Simulation summary

ThTl2Au2Te4 (space group C2/m), Cd substituting for Tl, 1 in 8 | DFT (PBEsol) | unit cell dimension a: 16.89 Å | b-axis lattice constant: 4.521 Å | c lattice constant: 8.400 Å | per-atom volume change ΔV/V_0: -0.298 %
Cd6SSe5 (space group P31m) | hybrid DFT (HSE06) | computed maximum gap around the Fermi energy: 1.616 eV | computed HOMO-LUMO energy gap ΔE_HL: 1.616 eV
La4Ni3Pb4 (space group R3), K substituting for La (7-fold site), 1 in 12 | optB88-vdW (remark: doubtful: it includes the strain energy of another functional's geometry) | substitution energy E_sub: 1.1 eV
TiZr3S8, phosphorus dopant on a sulfur site (next to 1 Ti and 2 Zr) in a sheet, 1 in 24 | DFT (LDA) (remark: doubtful) | work function φ: 6.6 eV
Heusler InAg2Sc, zinc dopant on a silver site, 1 in 16 | SevenNet-0 (machine-learned potential) | substitution energy E_sub: 0.1 eV
Mo6W (space group I4/mmm) | DFT (PBEsol) | bulk modulus B: 286 GPa
RhRu (space group P-3m1), (10-10)-oriented surface, 9.3 Å film | DFT (PBEsol) | electronic density of states near the Fermi level (within about 0.2 eV): 1.428 states/eV per atom
hexagonal Mn3Ge (space group P63/mmc), Ir substituting for Ge, 1 in 6 | r²SCAN+rVV10 | electronic density of states near the Fermi level (within about 0.4 eV): 0.705 states/eV per atom | spin polarization near the Fermi level: -33.54 % | total spin moment m_s of the cell: 66.5 μB | maximum atom-resolved spin moment: 3.818 μB
TiHf6N7 (space group R-3), neutral antisite titanium on the hafnium sublattice, 28-atom cell, from the pure elements | DFT (PBEsol) | energy of formation: 0.0 eV
PtZrSe2Te2 (space group Cm), two-dimensional structure, 1 layer | r²SCAN+D3(BJ) (remark: doubtful) | electron affinity: 4.7 eV
Al4Ni2CoRu (space group P4/mmm), neutral aluminum vacancy defect, 32-atom cell | DFT (r2SCAN) | electronic density of states near the Fermi level (within about 0.4 eV): 0.305 states/eV per atom | spin polarization near the Fermi level: 17.80 % | total spin moment m_s of the cell: 3.101 μB | maximum atom-resolved spin moment: 0.950 μB
Bi2CaO4 (space group Fdd2) | DFT (PBEsol) | formation energy: -1.7 eV/atom